compound, symmetry, system, functional, result
AlGaP2, P-4m2, 4/4 SL, r²SCAN, density 3.227 g cm⁻³; mean NN distance 2.366 Å; unit-cell parameter a 3.865 Å; cell parameter along the c axis 21.85 Å; average nearest-neighbor distance around Ga (CN = 4) 2.364 Å; average nearest-neighbor distance around Al (CN = 4) 2.369 Å
YSbO2S, P3m1, -, r2SCAN+rVV10, effective mass of electrons 0.54 m0